Relaxed structures from a DFT study of As on Al's site at the As core of the 90° Shockley partial in AlAs (F-43m)

They can include metastable forms and reference structures, such as a clean host or a free molecule. Learned potentials proposed many of the starting structures, and made any amorphous part.

The defect in the dipole's cell (Al287As289, charge -2), relaxed in r2SCAN:
576
Lattice="19.6482 -19.728 0.0167 22.0094 19.728 -0.0284 0 0 16.0645" pbc="T T T"
As 20.434 -16.857 0.028
Al 22.73 -16.024 0.029
As 15.665 -13.576 0.022
As 22.629 -13.563 0.019
Al 17.99 -12.747 0.022
Al 24.917 -12.7 0.008
As 10.987 -10.308 0.03
As 17.972 -10.281 0.018
As 24.889 -10.254 0.007
Al 13.316 -9.454 0.009
Al 20.296 -9.455 0.014
As 20.338 -6.993 0.013
As 27.21 -7.014 0.002
Al 15.715 -6.161 0.009
Al 22.658 -6.159 0.007
Al 29.518 -6.238 0.006
Al 8.616 -6.132 0.025
As 29.554 -3.801 0.009
As 36.263 -3.783 0.003
As 8.526 -3.673 0.029
As 15.851 -3.702 0.004
As 22.782 -3.7 0.006
Al 3.821 -2.862 0.022
Al 18.212 -2.877 0.007
As 18.576 -0.433 -0.001
Al 1.114 0.414 0.038
Al 7.941 0.404 0.05
As 35.451 2.79 -0.004
As 21.187 2.874 0
As 28.16 2.863 0.009
Al 30.561 3.615 0.048
Al 23.517 3.711 0
Al 37.756 3.686 -0.006
Al 16.687 3.757 0.002
As 30.626 6.106 0.03
As 16.754 6.198 0.003
As 23.631 6.173 0
Al 32.978 6.912 0.008
Al 19.049 7.008 -0.002
Al 25.961 6.992 0.006
As 19.066 9.459 -0.004
As 25.998 9.457 0.001
Al 14.457 10.225 0.007
Al 21.366 10.288 -0.006
Al 28.327 10.278 0.01
As 14.427 12.662 0.028
As 21.326 12.746 -0.011
As 28.303 12.745 -0.001
Al 16.707 13.51 -0.005
Al 23.632 13.57 -0.008
As 23.522 16.028 -0.014
Al 18.861 16.838 -0.001
Al 31.857 -3.066 0.09
As 3.453 -0.415 0.093
As 38.204 -0.438 0.051
As 32.194 -0.668 0.329
Al 13.977 0.616 0.261
Al 11.654 0.608 1.373
As 34.347 -0.471 1.745
As 12.263 -3.585 1.869
Al 35.051 -2.864 1.93
As 10.967 2.934 1.931
As 16.978 -16.847 2.021
Al 19.29 -16.018 2.035
As 19.17 -13.561 2.028
As 26.065 -13.523 1.999
Al 14.463 -12.793 2.032
Al 21.482 -12.738 2.026
As 14.47 -10.303 2.026
As 21.448 -10.279 2.021
As 28.336 -10.274 1.998
Al 16.805 -9.462 2.028
Al 30.653 -9.518 2.004
Al 9.83 -9.419 2.036
Al 23.755 -9.446 2.019
As 30.64 -7.092 2.002
As 16.853 -6.99 2.031
As 23.783 -6.992 2.016
As 9.846 -6.92 2.03
Al 19.191 -6.167 2.024
Al 26.094 -6.18 2.008
Al 12.194 -6.072 1.962
As 5.041 -3.668 2.037
As 19.324 -3.704 2.03
As 26.178 -3.724 2.005
Al 21.665 -2.864 2.016
Al 28.486 -2.924 2
Al 14.705 -2.824 1.995
As 28.731 -0.466 1.966
As 21.967 -0.41 2.022
Al 17.544 0.403 2.04
Al 24.302 0.437 1.997
Al 39.363 0.435 1.995
As 4.229 2.871 2.016
As 17.764 2.864 2.01
As 24.661 2.886 2.016
Al 34.168 3.485 1.99
Al 20.065 3.704 2.014
Al 27.026 3.696 2.025
Al 6.491 3.758 1.976
Al 13.233 3.798 1.976
As 34.147 6.017 2.021
As 13.294 6.234 2.005
As 20.175 6.165 2.007
As 27.124 6.166 2.02
Al 8.714 7.016 1.963
Al 15.604 6.99 2.009
Al 22.485 7.001 2.009
Al 29.476 6.959 2.039
As 15.614 9.432 2.012
As 29.511 9.448 2.02
As 22.522 9.464 2.004
Al 17.907 10.26 2.006
Al 24.839 10.294 2.008
As 17.873 12.71 1.997
As 24.815 12.758 2.003
Al 20.16 13.554 1.999
Al 27.136 13.596 2.008
As 20.054 16.012 1.992
Al 22.339 16.848 1.997
As 22.028 19.304 2.021
Al 32.931 -6.291 2.067
As 32.864 -3.869 2.147
Al 7.367 -2.792 2.071
As 15.269 -0.428 2.072
Al 4.661 0.426 2.071
As 31.73 2.722 2.071
As 7.04 -0.342 2.192
Al 31.049 0.307 2.243
As 11.797 -0.392 3.687
As 35.937 0.348 3.8
As 36.269 -3.693 3.93
Al 11.207 -2.765 3.939
As 20.446 -16.847 4.047
Al 22.748 -16.021 4.044
As 15.68 -13.579 4.04
As 22.632 -13.564 4.034
Al 18.007 -12.746 4.038
Al 24.93 -12.737 4.024
As 10.991 -10.295 4.039
As 17.979 -10.283 4.033
As 24.887 -10.286 4.023
Al 20.302 -9.457 4.03
Al 27.191 -9.486 4.011
Al 13.314 -9.416 4.023
As 20.342 -6.996 4.028
As 27.187 -7.049 4.015
As 13.338 -6.922 4.004
Al 29.504 -6.326 4.009
Al 22.66 -6.16 4.023
Al 15.697 -6.131 4.037
Al 8.69 -6.014 4.041
As 29.485 -3.912 3.991
As 15.801 -3.663 4.048
As 22.783 -3.702 4.023
As 8.722 -3.496 4.05
Al 3.808 -2.87 4.037
Al 18.184 -2.858 4.037
Al 25.103 -2.873 4.015
As 3.473 -0.416 4.038
As 25.377 -0.417 4.015
Al 1.157 0.43 4.029
Al 14.093 0.389 4.048
Al 27.692 0.405 3.953
As 28.197 2.84 4.035
As 35.507 2.842 4.032
As 14.32 2.863 3.971
As 21.193 2.877 4.025
As 7.565 3.017 4.011
Al 16.62 3.683 4.009
Al 23.52 3.719 4.022
Al 37.851 3.689 4.015
Al 9.866 3.791 3.961
As 16.722 6.141 4.013
As 9.86 6.236 3.966
As 23.64 6.184 4.017
Al 32.986 6.934 4.012
Al 12.159 7.025 4.009
Al 19.023 6.974 4.013
Al 25.969 7.013 4.02
As 19.056 9.43 4.007
As 12.155 9.461 4.012
As 26.02 9.485 4.016
Al 14.471 10.225 4.022
Al 21.357 10.272 4.011
Al 28.353 10.324 4.018
As 14.457 12.66 4.036
As 21.324 12.731 4.005
As 28.364 12.811 4.012
Al 16.718 13.559 3.981
Al 23.628 13.56 4.009
As 23.516 16.018 4.005
Al 18.902 16.84 3.999
As 18.555 -0.414 4.099
As 38.368 -0.397 4.077
Al 20.888 0.423 4.058
Al 30.621 3.594 4.077
As 30.642 6.09 4.055
Al 31.714 -3.048 4.154
Al 8.056 0.619 4.285
As 31.218 -0.626 4.619
Al 10.374 0.606 5.395
As 28.946 -0.602 5.798
As 34.927 -0.431 5.879
As 10.979 2.942 5.948
As 26.066 -13.518 6.048
Al 14.516 -12.733 6.048
Al 21.488 -12.736 6.046
As 14.493 -10.26 6.03
As 21.45 -10.277 6.041
As 28.344 -10.266 6.021
Al 30.656 -9.485 6.038
Al 9.831 -9.414 6.045
Al 16.827 -9.445 6.04
Al 23.757 -9.447 6.03
As 16.871 -6.982 6.033
As 23.783 -6.994 6.032
As 30.652 -7.048 6.039
As 9.845 -6.918 6.046
Al 19.207 -6.162 6.037
Al 26.096 -6.197 6.027
Al 12.192 -6.069 6.032
As 5.019 -3.698 6.038
As 19.343 -3.704 6.034
As 26.174 -3.746 6.026
As 12.252 -3.579 6.034
Al 28.492 -3.016 5.997
Al 21.683 -2.864 6.037
Al 35.167 -2.94 5.961
Al 7.332 -2.809 6.043
As 22.026 -0.415 6.048
Al 24.345 0.442 6.038
As 4.219 2.88 6.046
As 17.736 2.863 6.027
As 24.67 2.893 6.028
Al 13.266 3.733 5.988
Al 20.05 3.696 6.026
Al 27.03 3.706 6.02
Al 6.491 3.761 6.046
As 34.203 6.144 6.022
As 13.289 6.186 6.005
As 20.167 6.159 6.023
As 27.126 6.174 6.027
Al 8.719 7.017 5.987
Al 15.596 6.972 6.019
Al 22.479 6.995 6.023
Al 29.474 6.98 6.039
As 15.615 9.416 6.023
As 22.517 9.457 6.02
As 29.509 9.463 6.027
Al 17.906 10.26 6.004
Al 24.834 10.284 6.022
As 17.875 12.715 5.98
As 24.806 12.745 6.018
Al 20.167 13.551 6.011
Al 27.125 13.575 6.015
As 20.064 16.012 6.005
Al 22.352 16.853 6.017
As 22.107 19.318 6.036
As 16.99 -16.835 6.078
Al 19.304 -16.012 6.064
As 19.176 -13.555 6.052
Al 32.961 -6.282 6.056
As 32.937 -3.843 6.087
Al 14.665 -2.798 6.076
As 6.766 -0.409 6.118
Al 4.495 0.418 6.087
Al 17.37 0.416 6.093
Al 39.444 0.461 6.087
As 31.94 2.837 6.103
Al 34.276 3.673 6.078
As 14.985 -0.351 6.2
Al 32.63 0.458 6.275
As 10.229 -0.406 7.693
Al 10.843 -2.788 7.949
Al 36.017 0.412 7.916
Al 24.926 -12.69 8.044
As 24.902 -10.242 8.041
Al 13.326 -9.436 8.044
Al 27.214 -9.44 8.029
As 13.371 -6.96 8.02
As 20.35 -6.983 8.049
As 27.239 -6.989 8.036
Al 15.721 -6.152 8.045
Al 22.672 -6.151 8.045
Al 29.553 -6.198 8.047
As 36.303 -3.785 7.967
As 15.856 -3.695 8.04
As 22.81 -3.689 8.044
As 29.621 -3.741 8.035
Al 18.218 -2.87 8.048
Al 25.141 -2.853 8.037
As 18.587 -0.427 8.043
As 25.571 -0.407 7.973
As 38.314 -0.434 8.035
Al 20.91 0.423 8.043
Al 27.971 0.415 7.952
As 7.629 2.882 8.027
As 21.189 2.878 8.036
As 28.241 2.866 7.998
As 14.4 3.015 8.022
Al 23.52 3.715 8.034
Al 9.883 3.774 7.963
Al 16.683 3.76 8.036
As 30.648 6.127 8.039
As 9.854 6.218 7.991
As 16.752 6.201 8.033
As 23.631 6.176 8.034
Al 12.159 6.997 8.014
Al 19.045 7.013 8.027
Al 25.962 6.992 8.037
Al 32.992 6.956 8.041
As 12.153 9.437 8.023
As 19.064 9.465 8.019
As 25.998 9.458 8.033
Al 14.465 10.21 8.03
Al 21.366 10.287 8.027
Al 28.327 10.282 8.037
As 14.45 12.645 8.041
As 21.33 12.744 8.024
As 28.302 12.748 8.031
Al 16.73 13.494 7.995
Al 23.636 13.569 8.028
As 23.529 16.027 8.029
Al 18.908 16.827 8.014
As 20.444 -16.85 8.08
Al 22.74 -16.017 8.071
As 15.684 -13.551 8.065
As 22.637 -13.554 8.057
Al 18.01 -12.731 8.063
As 10.993 -10.276 8.058
As 17.983 -10.267 8.054
Al 20.307 -9.445 8.051
Al 8.616 -6.13 8.058
As 8.525 -3.671 8.064
Al 3.829 -2.863 8.061
As 3.484 -0.414 8.14
Al 1.16 0.425 8.108
Al 7.939 0.405 8.088
As 35.487 2.836 8.061
Al 30.638 3.642 8.081
Al 37.805 3.716 8.058
Al 31.951 -3.013 8.151
Al 13.973 0.617 8.296
As 32.535 -0.614 8.497
Al 11.652 0.608 9.406
As 34.827 -0.617 9.763
As 12.263 -3.582 9.903
As 26.068 -13.516 10.036
As 28.338 -10.262 10.036
Al 30.649 -9.494 10.046
As 23.806 -6.977 10.05
Al 26.12 -6.155 10.045
Al 12.195 -6.068 9.997
As 26.238 -3.697 10.042
Al 35.168 -3.045 9.996
Al 14.705 -2.821 10.029
As 22.053 -0.405 10.043
As 28.9 -0.444 10.014
Al 24.425 0.424 10.012
As 10.966 2.934 9.964
As 17.763 2.87 10.043
As 24.687 2.881 10.028
Al 20.064 3.712 10.045
Al 27.054 3.678 10.03
Al 6.494 3.763 10.013
Al 13.232 3.798 10.009
As 34.148 6.067 10.042
As 13.294 6.233 10.038
As 20.172 6.173 10.038
As 27.136 6.154 10.034
Al 8.716 7.025 9.999
Al 15.603 6.989 10.041
Al 22.484 7.004 10.042
As 15.614 9.429 10.044
As 22.52 9.466 10.039
As 29.512 9.456 10.044
Al 17.907 10.258 10.031
Al 24.838 10.293 10.042
As 17.871 12.707 10.02
As 24.813 12.758 10.041
Al 20.158 13.551 10.032
Al 27.135 13.593 10.044
As 20.051 16.006 10.03
Al 22.333 16.851 10.033
As 16.97 -16.851 10.087
Al 19.281 -16.018 10.084
As 19.172 -13.558 10.07
Al 14.469 -12.772 10.074
Al 21.484 -12.732 10.064
As 14.476 -10.285 10.06
As 21.458 -10.272 10.057
Al 16.812 -9.452 10.064
Al 9.832 -9.412 10.073
Al 23.766 -9.434 10.053
As 30.642 -7.061 10.053
As 16.862 -6.981 10.065
As 9.846 -6.915 10.064
Al 32.956 -6.334 10.085
Al 19.202 -6.159 10.059
As 32.935 -3.931 10.148
As 5.04 -3.67 10.078
As 19.345 -3.695 10.063
Al 21.691 -2.854 10.052
Al 28.561 -2.894 10.055
Al 7.366 -2.794 10.108
As 15.268 -0.425 10.105
Al 4.665 0.428 10.126
Al 17.541 0.408 10.073
Al 39.334 0.421 10.08
As 31.743 2.805 10.109
As 4.234 2.874 10.057
Al 34.17 3.557 10.069
Al 29.481 6.97 10.056
As 22.013 19.306 10.052
As 7.043 -0.343 10.233
Al 31.208 0.373 10.279
As 11.794 -0.392 11.719
Al 27.205 -9.449 12.047
As 13.339 -6.922 12.038
As 36.286 -3.788 12.04
Al 11.206 -2.765 11.973
As 25.497 -0.405 12.049
As 38.125 -0.434 12.007
Al 35.679 0.298 11.999
As 35.409 2.774 12.048
As 14.321 2.863 12.002
As 21.202 2.879 12.046
As 7.567 3.015 12.045
Al 16.619 3.687 12.042
Al 23.534 3.712 12.04
Al 9.867 3.789 11.994
As 16.721 6.146 12.048
As 9.858 6.233 11.998
As 23.646 6.178 12.043
Al 12.155 7.022 12.04
Al 19.021 6.98 12.046
Al 25.978 7.002 12.043
As 19.049 9.438 12.043
As 12.15 9.455 12.042
As 26.022 9.476 12.044
Al 21.351 10.275 12.046
As 21.312 12.734 12.044
As 28.364 12.806 12.046
Al 16.718 13.502 12.035
Al 23.618 13.562 12.045
As 23.501 16.02 12.046
Al 18.873 16.85 12.026
As 20.444 -16.852 12.087
Al 22.743 -16.019 12.082
As 15.658 -13.6 12.075
As 22.635 -13.559 12.07
Al 17.984 -12.757 12.075
Al 24.933 -12.723 12.059
As 10.991 -10.293 12.075
As 17.976 -10.29 12.066
As 24.901 -10.267 12.057
Al 20.299 -9.457 12.063
Al 13.312 -9.416 12.061
As 20.352 -6.994 12.06
As 27.223 -7.001 12.053
Al 22.672 -6.151 12.056
Al 29.534 -6.214 12.061
Al 15.698 -6.13 12.07
Al 8.69 -6.017 12.077
As 29.595 -3.775 12.064
As 15.804 -3.662 12.078
As 22.815 -3.692 12.053
As 8.722 -3.499 12.085
Al 3.795 -2.871 12.075
Al 18.189 -2.855 12.063
Al 25.145 -2.854 12.054
Al 31.878 -2.933 12.13
As 32.327 -0.569 12.148
As 3.445 -0.418 12.078
As 18.572 -0.412 12.118
Al 1.115 0.417 12.08
Al 14.09 0.39 12.079
Al 20.914 0.422 12.063
Al 27.858 0.407 12.072
As 28.188 2.863 12.06
Al 30.579 3.644 12.119
Al 37.738 3.653 12.054
As 30.631 6.127 12.078
Al 32.981 6.935 12.059
Al 14.466 10.209 12.059
Al 28.355 10.318 12.051
As 14.449 12.633 12.078
Al 8.057 0.617 12.323
Al 10.376 0.606 13.43
As 34.789 -0.54 14.042
Al 24.345 0.434 14.037
As 10.982 2.94 13.98
Al 13.269 3.731 14.02
As 13.29 6.182 14.034
Al 8.716 7.016 14.017
As 24.803 12.74 14.048
Al 20.147 13.562 14.05
Al 27.123 13.571 14.048
As 20.03 16.02 14.047
As 16.942 -16.873 14.086
Al 19.258 -16.037 14.086
As 19.16 -13.573 14.081
As 26.063 -13.519 14.079
Al 14.459 -12.784 14.076
Al 21.474 -12.743 14.076
As 14.472 -10.297 14.062
As 21.449 -10.279 14.072
As 28.339 -10.269 14.051
Al 16.808 -9.465 14.07
Al 30.647 -9.486 14.064
Al 9.832 -9.423 14.083
Al 23.758 -9.438 14.061
As 30.642 -7.055 14.067
As 16.863 -6.997 14.063
As 23.797 -6.98 14.064
As 9.845 -6.925 14.081
Al 32.945 -6.277 14.091
Al 19.199 -6.17 14.064
Al 26.111 -6.156 14.059
Al 12.192 -6.072 14.066
As 32.937 -3.866 14.122
As 5.016 -3.702 14.069
As 19.339 -3.711 14.058
As 26.228 -3.698 14.064
As 12.253 -3.582 14.066
Al 21.68 -2.867 14.055
Al 28.547 -2.871 14.064
Al 35.17 -2.914 14.052
Al 7.329 -2.811 14.075
Al 14.666 -2.799 14.105
As 22.024 -0.419 14.057
As 28.97 -0.436 14.091
Al 4.486 0.414 14.116
Al 17.374 0.415 14.112
Al 39.248 0.388 14.052
As 31.753 2.762 14.127
As 4.221 2.877 14.076
As 17.74 2.863 14.055
As 24.663 2.888 14.055
Al 34.164 3.53 14.071
Al 20.056 3.695 14.051
Al 27.019 3.707 14.06
Al 6.491 3.76 14.076
As 34.145 6.049 14.06
As 20.169 6.159 14.052
As 27.123 6.175 14.06
Al 15.594 6.974 14.057
Al 22.483 6.991 14.051
Al 29.471 6.979 14.081
As 15.61 9.417 14.067
As 22.517 9.454 14.05
As 29.508 9.462 14.065
Al 17.903 10.255 14.052
Al 24.835 10.278 14.051
As 17.865 12.704 14.05
Al 22.316 16.859 14.052
As 21.985 19.316 14.056
As 6.759 -0.411 14.15
As 14.988 -0.351 14.227
Al 31.424 0.277 14.192
As 10.23 -0.408 15.725
Al 10.844 -2.79 15.98
Al 35.836 0.323 16.005
Al 27.745 0.417 16.006
Al 9.884 3.772 15.993
As 9.854 6.215 16.019
Al 12.16 6.991 16.042
As 12.153 9.428 16.044
Al 27.2 -9.458 16.059
As 13.366 -6.974 16.051
Al 25.105 -2.86 16.057
As 25.409 -0.408 16.055
Al 20.895 0.42 16.053
As 7.63 2.88 16.056
As 14.403 3.015 16.055
